Computed values

formula  space group  case  method  density of states within about 0.2 eV of the Fermi level [states/eV per atom]
3R-NbS2  R3m  sheet, 2 layers  r²SCAN+rVV10  0.906
(001)-oriented Nb₂CN surface  Pmmn, no. 59  12.5 Å slab  PBE  0.437